Crystal & Space group & Functional & Real relative permittivity (n² − k²) at 633 nm & Imaginary part of the dielectric constant at a wavelength of 633 nm \\
\hline
orthorhombic Mo3 W13 & Amm2, No. 38 & DFT (r2SCAN) & 6.6 & 27 \\
tetragonal Ge2 Ir1 Mg1 Sr1 & I-4m2, No. 119 & DFT (r2SCAN) & 5.3 & 11 \\
cubic Mn1 Rh3 & Pm-3m, No. 221 & DFT (r2SCAN) & -23 & 30 \\
trigonal In1 Se1 Sn1 & P-3m1, No. 164 & r²SCAN+rVV10 & 15 & 2.9 \\